Task: estimate the LDA result for wurtzite AlN with Zn on 16.7% of the cation sites and Si on 16.7% of the cation sites ((0001) film at 0% biaxial strain, one quasi-random Al32Zn8Si8N48 cell) (remark: not checked against measurements).
Answer: longitudinal bulk acoustic wave velocity along the c axis, open circuit 10.19 km s⁻¹

Task: estimate the LDA result for wurtzite Al0.75Sc0.25N with Ca on 2.08% of the cation sites and O on 2.08% of the anion sites (stress-free, one quasi-random Al35Sc12CaN47O cell).
Answer: longitudinal bulk acoustic wave velocity along the c axis, open circuit 9.02 km s⁻¹

Q: What does r2SCAN+rVV10 give for wurtzite Al0.75Sc0.25N:O with 6.25% anion-site substitution and 2.08% of cation sites vacant for charge compensation ((0001) film at 0% biaxial strain, one quasi-random Al35Sc12N45O3 cell) (remark: not checked against measurements)?
A: The longitudinal bulk acoustic wave velocity along the c axis, open circuit is 9.36 km s⁻¹.

Task: estimate the r2SCAN+rVV10 result for GaN (wurtzite), Ca content 8.33% and Hf content 8.33% of cation sites ((0001) film at 0% biaxial strain, one quasi-random Ga40Ca4Hf4N48 cell) (remark: not checked against measurements).
Answer: longitudinal bulk acoustic wave velocity along the c axis, open circuit 7.07 km s⁻¹

Q: What does HSE06 give for AlN (wurtzite), Zn content 16.7% and Ta content 8.33% of cation sites (stress-free, one quasi-random Al36Zn8Ta4N48 cell)?
A: The longitudinal bulk acoustic wave velocity along the c axis, open circuit is 8.67 km s⁻¹.

Q: What does PBEsol give for GaN (wurtzite), Mg content 25% and Nb content 12.5% of cation sites (stress-free, one quasi-random Ga30Mg12Nb6N48 cell) (remark: not checked against measurements)?
A: The longitudinal bulk acoustic wave velocity along the c axis, open circuit is 7.03 km s⁻¹.

Task: estimate the LDA result for wurtzite AlN with 33.3% In on the cation sublattice ((0001) film at +2% biaxial strain, one quasi-random Al32In16N48 cell) (remark: not checked against measurements).
Answer: longitudinal bulk acoustic wave velocity along the c axis, open circuit 8.04 km s⁻¹

Task: estimate the PBEsol result for AlN (wurtzite), Mg content 8.33% and Ge content 8.33% of cation sites (stress-free, one quasi-random Al40Mg4Ge4N48 cell).
Answer: longitudinal bulk acoustic wave velocity along the c axis, open circuit 10.16 km s⁻¹

Task: estimate the HSE06 result for cation-deficient wurtzite ZnO with 4.17% of cation sites vacant to compensate Sn on 4.17% of cation sites (stress-free, one quasi-random Zn44Sn2O48 cell) (remark: not checked against measurements).
Answer: longitudinal bulk acoustic wave velocity along the c axis, open circuit 5.66 km s⁻¹

Q: What does PBEsol give for AlN (wurtzite), Mg content 16.7% and Ti content 16.7% of cation sites ((0001) film at +1% biaxial strain, one quasi-random Al32Mg8Ti8N48 cell) (remark: not checked against measurements)?
A: The longitudinal bulk acoustic wave velocity along the c axis, open circuit is 8.74 km s⁻¹.

Task: estimate the r2SCAN result for wurtzite GaN with 16.7% Gd on the cation sublattice ((0001) film at -1% biaxial strain, one quasi-random Ga40Gd8N48 cell) (remark: not checked against measurements).
Answer: longitudinal bulk acoustic wave velocity along the c axis, open circuit 6.82 km s⁻¹

Q: What does r2SCAN+rVV10 give for GaN (wurtzite), Mg content 12.5% and Zr content 12.5% of cation sites (stress-free, one quasi-random Ga36Mg6Zr6N48 cell) (remark: not checked against measurements)?
A: The longitudinal bulk acoustic wave velocity along the c axis, open circuit is 7.21 km s⁻¹.

Task: estimate the r2SCAN+rVV10 result for AlN (wurtzite), B content 16.7% and Y content 16.7% of cation sites (stress-free, one quasi-random Al32B8Y8N48 cell).
Answer: longitudinal bulk acoustic wave velocity along the c axis, open circuit 9.24 km s⁻¹

Q: What does PBEsol give for wurtzite GaN with 8.33% Fe on the cation sublattice (stress-free, one quasi-random Ga44Fe4N48 cell) (remark: not checked against measurements; the gap is narrow, which makes responses unsure)?
A: The longitudinal bulk acoustic wave velocity along the c axis, open circuit is 7.86 km s⁻¹.

Q: What does LDA give for wurtzite AlN with 33.3% Er on the cation sublattice (stress-free, one quasi-random Al32Er16N48 cell)?
A: The longitudinal bulk acoustic wave velocity along the c axis, open circuit is 6.63 km s⁻¹.

Task: estimate the r2SCAN result for wz-AlN with Y on 16.7% of all cation sites, added plane by plane to adjacent (0001) layers (stress-free, Al40Y8N48 cell).
Answer: longitudinal bulk acoustic wave velocity along the c axis, open circuit 9.42 km s⁻¹

Q: What does PBEsol give for wurtzite AlN with Gd on 8.33% of the cation sites ((0001) film at +2% biaxial strain, one quasi-random Al44Gd4N48 cell) (remark: not checked against measurements)?
A: The longitudinal bulk acoustic wave velocity along the c axis, open circuit is 8.96 km s⁻¹.

Q: What does LDA give for wurtzite Al0.67Sc0.33N with B on 4.17% of the cation sites (stress-free, one quasi-random Al30Sc16B2N48 cell)?
A: The longitudinal bulk acoustic wave velocity along the c axis, open circuit is 8.63 km s⁻¹.

Q: What does HSE06 give for wurtzite AlN with Sr on 8.33% of the cation sites and Hf on 8.33% of the cation sites (stress-free, one quasi-random Al40Sr4Hf4N48 cell)?
A: The longitudinal bulk acoustic wave velocity along the c axis, open circuit is 8.58 km s⁻¹.

Q: What does PBEsol give for AlN (wurtzite), B content 8.33% and Lu content 8.33% of cation sites (stress-free, one quasi-random Al40B4Lu4N48 cell)?
A: The longitudinal bulk acoustic wave velocity along the c axis, open circuit is 9.16 km s⁻¹.

Q: What does LDA give for wurtzite GaN with 16.7% La on the cation sublattice ((0001) film at +3% biaxial strain, one quasi-random Ga40La8N48 cell) (remark: not checked against measurements)?
A: The longitudinal bulk acoustic wave velocity along the c axis, open circuit is 6.68 km s⁻¹.

Q: What does LDA give for AlN (wurtzite), Zn content 4.17% and V content 2.08% of cation sites (stress-free, one quasi-random Al45Zn2VN48 cell)?
A: The longitudinal bulk acoustic wave velocity along the c axis, open circuit is 10.52 km s⁻¹.

Task: estimate the PBEsol result for wurtzite AlN with 16.7% Sc on the cation sublattice ((0001) film at +3% biaxial strain, one quasi-random Al40Sc8N48 cell) (remark: not checked against measurements).
Answer: longitudinal bulk acoustic wave velocity along the c axis, open circuit 8.89 km s⁻¹

Task: estimate the r2SCAN result for wurtzite GaN with 33.3% Lu on the cation sublattice ((0001) film at -2% biaxial strain, one quasi-random Ga32Lu16N48 cell) (remark: not checked against measurements).
Answer: longitudinal bulk acoustic wave velocity along the c axis, open circuit 5.93 km s⁻¹